{"compound": "rutile GeO₂ (P42/mnm) doped with Hf on 4.17% of the Ge sites (1.5×10²¹ cm⁻³)", "system": "periodically doped with neutral impurities, r2SCAN cell parameters from before doping, excluding SOC", "method": "DFT (r2SCAN)", "remark": "not checked against measurements", "mean energy of the Hf d level in the conduction band (above the valence band edge) [eV]": 4.81, "bottom of the Hf d level in the conduction band (above the valence band edge) [eV]": 4.52, "top of the Hf d level in the conduction band (above the valence band edge) [eV]": 4.93, "filling of the Hf d level in the conduction band [%]": 0.0, "share on Hf of the Hf d level in the conduction band [%]": 50}